Simulation summary

formula; system; functional; remark; result
amorphous indium gallium zinc oxide with an atomic ratio of In:Ga:Zn = 2:1:2; O atom (neighbours Zn at 1.91 Å (which has 4 O), Zn at 2.08 Å (4 O), In at 2.09 Å (5 O), In at 2.22 Å (5 O)), non-defective cell, melt-quench realization 3, spectrum broadened by 1 eV, photon energies calibrated using the experimental ZnO peak; r²SCAN with a full core hole; "not checked against measurements; a learned potential made the glass"; "peak cross-section of the O K-edge absorption (1st of 3 peaks) 1.00 Mb; peak cross-section of the O K-edge absorption (2nd of 3 peaks) 0.87 Mb; peak cross-section of the O K-edge absorption (3rd of 3 peaks) 0.56 Mb"
amorphous indium gallium zinc oxide with an atomic ratio of In:Ga:Zn = 3:1:1; O atom (neighbours In at 2.05 Å (which has 5 O), In at 2.25 Å (5 O), In at 2.27 Å (5 O), In at 2.32 Å (6 O)), non-defective cell, melt-quench realization 1, spectrum broadened by 1 eV, photon energies calibrated using the experimental ZnO peak; r²SCAN with a full core hole; "not checked against measurements; a learned potential made the glass"; "peak cross-section of the O K-edge absorption (1st of 3 peaks) 1.14 Mb; peak cross-section of the O K-edge absorption (2nd of 3 peaks) 0.86 Mb; peak cross-section of the O K-edge absorption (3rd of 3 peaks) 0.42 Mb"
In-Ga-O in the amorphous phase (In:Ga at. ratio 1:1); "O atom (of a hydroxyl; neighbours In at 2.17 Å (which has 5 O), In at 2.34 Å (6 O), In at 2.59 Å (7 O); H at 0.980 Å; 0.98 Å from the defect) at interstitial H (charge +1; as a hydroxyl; nearest metals In at 2.7 Å, In at 2.7 Å, In at 2.9 Å, Ga at 2.9 Å and In at 3.0 Å), smeared by 1 eV, energy axis anchored to the peak position measured for ZnO"; r²SCAN with half a core hole; "not checked against measurements; a learned potential made the glass"; "peak cross-section of the O K-edge absorption (1st of 2 peaks) 0.92 Mb; peak cross-section of the O K-edge absorption (2nd of 2 peaks) 1.70 Mb"
In-Zn-O in the amorphous phase (In:Zn at. ratio 1:1); O atom (neighbours Zn at 1.92 Å (which has 4 O), Zn at 2.09 Å (4 O), In at 2.25 Å (6 O), In at 2.36 Å (6 O)), non-defective cell, melt-quench realization 1, spectrum broadened by 1 eV, photon energies calibrated using the experimental ZnO peak; r²SCAN with a full core hole; "not checked against measurements; a learned potential made the glass"; "peak cross-section of the O K-edge absorption (1st of 3 peaks) 1.07 Mb; peak cross-section of the O K-edge absorption (2nd of 3 peaks) 0.67 Mb; peak cross-section of the O K-edge absorption (3rd of 3 peaks) 0.40 Mb"
melt-quenched amorphous InGaZnO4 (quench rate 3 K/ps); O atom (neighbours Ga at 1.86 Å (which has 4 O), Zn at 1.94 Å (4 O), In at 2.09 Å (5 O)), non-defective cell, melt-quench realization 1, spectrum broadened by 1 eV, photon energies calibrated using the experimental ZnO peak; LAK with a full core hole on r²SCAN geometries; "not checked against measurements; a learned potential made the glass"; "peak cross-section of the O K-edge absorption (1st of 3 peaks) 0.98 Mb; peak cross-section of the O K-edge absorption (2nd of 3 peaks) 0.78 Mb; peak cross-section of the O K-edge absorption (3rd of 3 peaks) 0.44 Mb"
amorphous indium gallium zinc oxide with an atomic ratio of In:Ga:Zn = 10:1:1; O atom (neighbours Zn at 1.97 Å (which has 4 O), In at 2.13 Å (6 O), Ga at 2.15 Å (5 O), In at 2.21 Å (5 O)), non-defective cell, melt-quench realization 2, spectrum broadened by 1 eV, photon energies calibrated using the experimental ZnO peak; LAK with a full core hole on r²SCAN geometries; "not checked against measurements; a learned potential made the glass"; "peak cross-section of the O K-edge absorption (1st of 2 peaks) 1.01 Mb; peak cross-section of the O K-edge absorption (2nd of 2 peaks) 0.80 Mb"
amorphous indium gallium zinc oxide with an atomic ratio of In:Ga:Zn = 3:1:2; mean spectrum of 32 random O atoms, pristine, broadened by 1 eV, energies aligned to the experimental peak of ZnO; r²SCAN with half a core hole; "not checked against measurements; a learned potential made the glass"; "peak cross-section of the O K-edge absorption (1st of 2 peaks) 0.88 Mb; peak cross-section of the O K-edge absorption (2nd of 2 peaks) 0.89 Mb"
amorphous In-Ga-Zn oxide (In:Ga:Zn = 4:1:1); O atom (neighbours In at 2.16 Å (which has 6 O), In at 2.17 Å (6 O), In at 2.25 Å (5 O), In at 2.45 Å (6 O)), defect-free, quenched sample 3, 1 eV broadening, energy scale calibrated to ZnO's measured peak; r²SCAN with half a core hole; "not checked against measurements; a learned potential made the glass"; "peak cross-section of the O K-edge absorption (1st of 3 peaks) 1.41 Mb; peak cross-section of the O K-edge absorption (2nd of 3 peaks) 0.98 Mb; peak cross-section of the O K-edge absorption (3rd of 3 peaks) 0.42 Mb"
amorphous In-Ga-Zn oxide (In:Ga:Zn = 1:1:2); O atom (neighbours Zn at 1.85 Å (which has 3 O), Zn at 2.01 Å (4 O), Zn at 2.02 Å (4 O), In at 2.24 Å (6 O)), defect-free, quenched sample 1, 1 eV broadening, energy scale calibrated to ZnO's measured peak; LAK with a full core hole on r²SCAN geometries; "not checked against measurements; a learned potential made the glass"; "peak cross-section of the O K-edge absorption (1st of 4 peaks) 0.89 Mb; peak cross-section of the O K-edge absorption (2nd of 4 peaks) 0.71 Mb; peak cross-section of the O K-edge absorption (3rd of 4 peaks) 0.69 Mb; peak cross-section of the O K-edge absorption (4th of 4 peaks) 0.32 Mb"
amorphous indium gallium zinc oxide with an atomic ratio of In:Ga:Zn = 2:1:1; O atom (neighbours Ga at 1.80 Å (which has 4 O), Ga at 1.81 Å (4 O), In at 2.60 Å (6 O)), non-defective cell, melt-quench realization 2, spectrum broadened by 1 eV, photon energies calibrated using the experimental ZnO peak; r²SCAN with a full core hole; "not checked against measurements; a learned potential made the glass"; "peak cross-section of the O K-edge absorption (1st of 3 peaks) 0.98 Mb; peak cross-section of the O K-edge absorption (2nd of 3 peaks) 0.68 Mb; peak cross-section of the O K-edge absorption (3rd of 3 peaks) 0.51 Mb"
amorphous indium gallium zinc oxide with an atomic ratio of In:Ga:Zn = 1:2:1; O atom (neighbours Ga at 1.86 Å (which has 4 O), In at 2.16 Å (6 O), In at 2.17 Å (6 O)), non-defective cell, melt-quench realization 3, spectrum broadened by 1 eV, photon energies calibrated using the experimental ZnO peak; LAK with a full core hole on r²SCAN geometries; "not checked against measurements; a learned potential made the glass"; "peak cross-section of the O K-edge absorption (1st of 3 peaks) 1.00 Mb; peak cross-section of the O K-edge absorption (2nd of 3 peaks) 0.90 Mb; peak cross-section of the O K-edge absorption (3rd of 3 peaks) 0.35 Mb"
non-crystalline Ga2O3; O atom (neighbours Ga at 1.77 Å (which has 4 O), Ga at 1.80 Å (5 O)), non-defective cell, melt-quench realization 4, spectrum broadened by 1 eV, photon energies calibrated using the experimental ZnO peak; r²SCAN with a full core hole; "not checked against measurements; a learned potential made the glass"; "peak cross-section of the O K-edge absorption (1st of 3 peaks) 1.11 Mb; peak cross-section of the O K-edge absorption (2nd of 3 peaks) 0.66 Mb; peak cross-section of the O K-edge absorption (3rd of 3 peaks) 0.37 Mb"
In-Ga-O in the amorphous phase (In:Ga at. ratio 3:1); O atom (neighbours In at 2.12 Å (which has 5 O), In at 2.15 Å (5 O), In at 2.20 Å (5 O), In at 2.27 Å (6 O)), non-defective cell, melt-quench realization 4, spectrum broadened by 1 eV, photon energies calibrated using the experimental ZnO peak; LAK with a full core hole on r²SCAN geometries; "not checked against measurements; a learned potential made the glass"; "peak cross-section of the O K-edge absorption (1st of 3 peaks) 1.12 Mb; peak cross-section of the O K-edge absorption (2nd of 3 peaks) 0.73 Mb; peak cross-section of the O K-edge absorption (3rd of 3 peaks) 0.72 Mb"
amorphous indium gallium zinc oxide with an atomic ratio of In:Ga:Zn = 5:1:6; O atom (neighbours Zn at 1.91 Å (which has 4 O), Zn at 1.95 Å (4 O), Zn at 1.96 Å (5 O), Zn at 2.34 Å (5 O)), non-defective cell, melt-quench realization 1, spectrum broadened by 1 eV, photon energies calibrated using the experimental ZnO peak; LAK with a full core hole on r²SCAN geometries; "not checked against measurements; a learned potential made the glass"; "peak cross-section of the O K-edge absorption (1st of 2 peaks) 1.04 Mb; peak cross-section of the O K-edge absorption (2nd of 2 peaks) 0.48 Mb"
amorphous In-Ga-Zn oxide (In:Ga:Zn = 2:2:1); "O atom (of a hydroxyl; neighbours Zn at 1.99 Å (which has 4 O), In at 2.17 Å (5 O), In at 2.59 Å (6 O); H at 1.010 Å; 1.01 Å from the defect) at interstitial H (charge +1; as a hydroxyl; nearest metals Zn at 2.4 Å, In at 2.6 Å, In at 2.7 Å, Zn at 2.8 Å and Ga at 2.9 Å), 1 eV broadening, energy scale calibrated to ZnO's measured peak"; r²SCAN with half a core hole; "not checked against measurements; a learned potential made the glass"; "peak cross-section of the O K-edge absorption (1st of 2 peaks) 0.75 Mb; peak cross-section of the O K-edge absorption (2nd of 2 peaks) 1.29 Mb"
amorphous indium gallium zinc oxide with an atomic ratio of In:Ga:Zn = 1:3:6; "O atom (of a hydroxyl; neighbours Zn at 1.97 Å (which has 4 O), In at 2.15 Å (5 O); H at 0.970 Å; 0.97 Å from the defect) at interstitial H (charge +1; as a hydroxyl; nearest metals Zn at 2.5 Å, In at 2.5 Å, Zn at 2.8 Å, In at 2.8 Å and Zn at 2.8 Å), smeared by 1 eV, energy axis anchored to the peak position measured for ZnO"; r²SCAN with a full core hole; "not checked against measurements; a learned potential made the glass"; "peak cross-section of the O K-edge absorption (1st of 2 peaks) 0.87 Mb; peak cross-section of the O K-edge absorption (2nd of 2 peaks) 1.60 Mb"
non-crystalline In2O3; "O atom (neighbours In at 2.04 Å (which has 5 O), In at 2.07 Å (5 O), In at 2.16 Å (5 O); 2.89 Å from the defect) at an O vacancy (charge 0; the missing O was bonded to 4 In; nearest metals In at 1.6 Å, In at 2.1 Å, In at 2.1 Å and In at 2.7 Å), smeared by 1 eV, energy axis anchored to the peak position measured for ZnO"; r²SCAN with half a core hole; "not checked against measurements; a learned potential made the glass; it may ionize in a larger cell"; "peak cross-section of the O K-edge absorption (1st of 3 peaks) 1.10 Mb; peak cross-section of the O K-edge absorption (2nd of 3 peaks) 0.80 Mb; peak cross-section of the O K-edge absorption (3rd of 3 peaks) 0.47 Mb"
amorphous indium gallium zinc oxide with an atomic ratio of In:Ga:Zn = 4:2:3; O atom (neighbours Zn at 1.93 Å (which has 4 O), Zn at 1.96 Å (5 O), In at 2.12 Å (5 O), Zn at 2.32 Å (5 O)), non-defective cell, melt-quench realization 4, spectrum broadened by 1 eV, photon energies calibrated using the experimental ZnO peak; r²SCAN with a full core hole; "not checked against measurements; a learned potential made the glass"; "peak cross-section of the O K-edge absorption (1st of 4 peaks) 0.83 Mb; peak cross-section of the O K-edge absorption (2nd of 4 peaks) 1.02 Mb; peak cross-section of the O K-edge absorption (3rd of 4 peaks) 0.71 Mb; peak cross-section of the O K-edge absorption (4th of 4 peaks) 0.59 Mb"